Computed values

DFT-LDA run on In2Al4P3Sb3 (space group No. 156) finished: isotropic shear modulus μ (Hill approximation) = 31.12 GPa, E_Hill = 79.86 GPa, C11 = 105.4 GPa, C12 = 41.35 GPa, C13 = 33.35 GPa
r2SCAN meta-GGA run on La5Pt2Sn (space group No. 69), K_La (3-fold site), on 1 of 20 sublattice sites finished: electronic density of states near the Fermi level (within about 0.4 eV) = 0.926 states/eV per atom